Calculations on As8In9RbTe2 in I-4m2 with r2SCAN+rVV10 yield a total magnetic moment per atom of 0.00 μB per atom.

With r2SCAN meta-GGA, we obtain for As4Be8CdCsNi12 in Pmmm a total magnetic moment per atom of 0.00 μB per atom.

With r2SCAN meta-GGA, we obtain for AgVMoTeO8 in P2/c a total magnetic moment per atom of 0.00 μB per atom.

Calculations on MnPd5Cd4 in P2/m with r2SCAN meta-GGA yield a total magnetic moment per atom of 0.00 μB per atom.